First-principles data

otherwise clean Si(001)-2×1, reaction H* + H* → H2(g) (recombinative desorption) at the two atoms of one dimer (Ge-H and Ge-H), 2.36 nm² cell by transition-state theory on RPBE//r2SCAN+rVV10 (remark: r2SCAN+rVV10 missed its lab check on barriers; a higher saddle may lie on the way; other bonds change too; the surface rearranged as it relaxed) -> log10 of the rate constant in s⁻¹ at 400 °C 0.6, log10 of the rate constant in s⁻¹ at 600 °C 3.6, log10 of the rate constant in s⁻¹ at 800 °C 5.5, log10 of the rate constant in s⁻¹ at 1000 °C 6.8
amorphous SiO2 with 4.1 OH per nm², reaction O-H* + O-GaMe2* → (O)2GaMe* + CH4 (later ligand exchange; following O-H* + GaMe3 → O-GaMe2* + CH4; the grafted Ga is bonded to one O and one OH of the surface), 1.45 nm² cell by transition-state theory on r2SCAN+rVV10 (remark: this method missed its lab check on barriers; one patch of a glass that a learned potential made) -> log10 of the rate constant in s⁻¹ at 100 °C -2.5, log10 of the rate constant in s⁻¹ at 200 °C 0.8, log10 of the rate constant in s⁻¹ at 300 °C 2.9, log10 of the rate constant in s⁻¹ at 400 °C 4.4
2×1-reconstructed Si(001) with rebonded SB steps, otherwise H-terminated, reaction B(CH3)3(g) → B(CH3)2* + CH3* (dissociative adsorption) at two neighbouring rebonded atoms at a step's foot (bare Si and bare Si), 4.73 nm² cell by transition-state theory on ωB97M-V//r2SCAN+rVV10 (remark: r2SCAN+rVV10 missed its lab check on barriers) -> log10 of the surface reaction rate constant in s⁻¹, starting from the adsorbed state, at 800 °C 12.1, log10 of the surface reaction rate constant in s⁻¹, starting from the adsorbed state, at 1000 °C 12.2
clean (10-10) surface of GaN, reaction Be (adatom) + Ga (top layer) → Be (top layer) + Ga (adatom) (an adatom's exchange into the top layer), 1.32 nm² cell by transition-state theory on RPBE//r2SCAN+rVV10 (remark: not checked against measurements) -> log10 of the rate constant in s⁻¹ at 700 °C 10.9, log10 of the rate constant in s⁻¹ at 900 °C 11.2, log10 of the rate constant in s⁻¹ at 1100 °C 11.5
Ge(100)-(2×1), with one H on each dimer atom, reaction Ge-H* + BCl3 → Ge-BCl2* + HCl (ligand exchange on a hydrogen-ended surface), 1.28 nm² cell by transition-state theory on r2SCAN+rVV10 (remark: not checked against measurements) -> log10 of the surface reaction rate constant in s⁻¹, starting from the adsorbed state, at 300 °C 1.8, log10 of the surface reaction rate constant in s⁻¹, starting from the adsorbed state, at 400 °C 3.5
β-Si3N4(0001) bearing 6.0 NH2 groups and 6.0 NH groups per nm², reaction N-HfCl2(NH2)* + NH3 → N-HfCl(NH2)2* + HCl (co-reactant's ligand exchange; following N-H* + HfCl4 → N-HfCl3* + HCl and then N-HfCl3* + NH3 → N-HfCl2(NH2)* + HCl; the grafted Hf is bonded to one N and three NH2 of the surface), 1.50 nm² cell by transition-state theory on rev-vdW-DF2//r2SCAN+rVV10 (remark: r2SCAN+rVV10 missed its lab check on barriers; the products lie above the transition state) -> log k (base 10, s⁻¹) relative to an intermediate as the starting state, T = 300 °C 3.8, log k (base 10, s⁻¹) relative to an intermediate as the starting state, T = 400 °C 5.1
hydroxylated monoclinic HfO2(001), with 7.6 bridging OH per nm², reaction O-H* + ZrCl4 → O-ZrCl3* + HCl (first ligand exchange), 1.06 nm² cell by transition-state theory on RPBE//r2SCAN+rVV10 (remark: r2SCAN+rVV10 missed its lab check on barriers; a higher saddle may lie on the way; a lower path may exist; the products lie above the transition state) -> base-10 logarithm of the forward reaction rate constant (s⁻¹) from the adsorbed complex at 100 °C -0.1, base-10 logarithm of the forward reaction rate constant (s⁻¹) from the adsorbed complex at 200 °C 2.7, base-10 logarithm of the forward reaction rate constant (s⁻¹) from the adsorbed complex at 300 °C 4.5, base-10 logarithm of the forward reaction rate constant (s⁻¹) from the adsorbed complex at 400 °C 5.8
otherwise clean GaAs(001)-c(4×4)α, reaction C2H5* → H* + C2H4(g) (β-hydride elimination; the group's β H atom goes to a surface Ga atom that is two bonds from its site) at the two atoms of one dimer (Ga-C2H5 and bare As), the dimer is the middle one of its block, 1.28 nm² cell by transition-state theory on RPBE//r2SCAN+rVV10 (remark: not checked against measurements; a lower path may exist; the products lie above the transition state) -> log10 of the rate constant in s⁻¹ at 400 °C 1.5, log10 of the rate constant in s⁻¹ at 550 °C 3.6, log10 of the rate constant in s⁻¹ at 700 °C 5.1
clean Si(001)-(2×1), reaction BH3(g) → BH2* + H* (dissociative adsorption; BH2 goes to the Si atom and H to the P atom) at the two atoms of one dimer (bare Si and bare P), 2.36 nm² cell by transition-state theory on RPBE//r2SCAN+rVV10 (remark: r2SCAN+rVV10 missed its lab check on barriers; a lower path may exist) -> log10 of the surface reaction rate constant in s⁻¹, starting from the adsorbed state, at 400 °C 6.9, log10 of the surface reaction rate constant in s⁻¹, starting from the adsorbed state, at 600 °C 8.6, log10 of the surface reaction rate constant in s⁻¹, starting from the adsorbed state, at 800 °C 9.6, log10 of the surface reaction rate constant in s⁻¹, starting from the adsorbed state, at 1000 °C 10.3
GaN(10-10) with full NH2 coverage of the surface Ga sites and full H coverage of the surface N sites (one per site), reaction N-H* + Hf(NMe2)4 → N-Hf(NMe2)3* + HNMe2 (first ligand exchange), 0.99 nm² cell by transition-state theory on ωB97M-V//r2SCAN+rVV10 (remark: r2SCAN+rVV10 missed its lab check on barriers) -> log10 of the surface reaction rate constant in s⁻¹, starting from the adsorbed state, at 100 °C 4.2, log10 of the surface reaction rate constant in s⁻¹, starting from the adsorbed state, at 200 °C 5.8, log10 of the surface reaction rate constant in s⁻¹, starting from the adsorbed state, at 300 °C 6.9, log10 of the surface reaction rate constant in s⁻¹, starting from the adsorbed state, at 400 °C 7.7
H-passivated GaN(0001), except at the reaction site, reaction NH2* + H* → NH3(g) (recombinative desorption) at two neighbouring top atoms (Sc-NH2 and Ga-H), H on three top atoms in four, 1.05 nm² cell by transition-state theory on rev-vdW-DF2//r2SCAN+rVV10 (remark: r2SCAN+rVV10 missed its lab check on barriers; the products lie above the transition state; the surface rearranged as it relaxed) -> log10 of the rate constant in s⁻¹ at 700 °C 4.1, log10 of the rate constant in s⁻¹ at 900 °C 5.8, log10 of the rate constant in s⁻¹ at 1100 °C 7.0
otherwise H-covered Ge(001)-2×1, reaction Cl* + H* → HCl(g) (recombinative desorption) at the two atoms of one dimer (Ge-Cl and Sn-H), 2.56 nm² cell by transition-state theory on HSE06-D3(BJ)//r2SCAN+rVV10 (remark: r2SCAN+rVV10 missed its lab check on barriers; the products lie above the transition state) -> log10 of the rate constant in s⁻¹ at 300 °C -0.7, log10 of the rate constant in s⁻¹ at 400 °C 1.4, log10 of the rate constant in s⁻¹ at 500 °C 2.9